sulfur substituted for nickel at the (111) twin boundary in MnP-structured NiSi, solute at the Ni site with the most free volume, 1 atom per 1.14 nm²
functional: r²SCAN
remark: not checked against measurements
solute segregation energy, referenced to a substitutional site in bulk NiSi (negative values favour segregation): -1.69 eV